Calculated properties

magnesium titanate (space group P4mm, No. 99) by PBE+U -> m_e* 0.54 m_0
SnSi7Ge8 (space group Cm) by GFN1-xTB (tight binding) (remark: doubtful) -> m_e* 0.32 m_0
ordered MoS1.5Te0.5 (space group Imm2, No. 44), external pressure of 6 GPa by vdW-DF-cx (remark: doubtful: the gap is so narrow that the bands may be inverted) -> m_e* 0.55 m_0
ordered Mg0.5Zn0.5O (space group Pmc2_1, No. 26), +0.8% axial strain in the [100] direction by PBEsol -> m_e* 0.27 m_0
Ca2AuN (space group Fm-3m, No. 225) by r2SCAN -> m_e* 0.17 m_0
RbAlO2 (space group Fd-3m), +1.6% biaxial strain in the (111) plane, other dimensions held by PBEsol -> m_e* 0.38 m_0
Sc2InGaO6 (space group R3, No. 146), under biaxial strain of +0.5% in the (0001) plane by PBE -> m_e* 0.43 m_0
Rb3CsCl3I (space group Pm-3m, No. 221), -2% axial strain in the [110] direction by PBE -> m_e* 0.41 m_0
CaMgGe (space group F-43m, No. 216) by PBE -> m_e* 0.34 m_0
KLiO8I2 (space group R-3m), at 2.5 GPa by PBE -> m_e* 0.47 m_0
chalcopyrite CuBS2, under biaxial strain of -1.2% in the (001) plane by PBEsol -> m_e* 0.44 m_0
MoTe4Br (space group P-1, No. 2) by LDA (remark: doubtful) -> m_e* 0.47 m_0